{"formula": "reaction Rh(acac)(cod)* + O* → Rh(acac)* + cyclo[CH(O)CH2CH2CHCHCH2CH2CH]* on Rh(111) precovered with 7.6 O per nm²", "case": "1.57 nm² cell, acac: acetylacetonate, cod: 1,5-cyclooctadiene", "xc": "rev-vdW-DF2", "remark": "this method missed its lab check on clean surfaces' barriers; the layer rearranges into a higher form than its reference, and a lower one may exist; the layer has a lower arrangement that the search missed; the barrier may be too high, as the path starts above the reactants' lowest state; the search may have missed a lower arrangement of the layer; the barrier may be too low, as DFT didn't follow the whole path; DFT didn't follow the whole path", "activation energy relative to the separately adsorbed reactants [eV]": 3.82}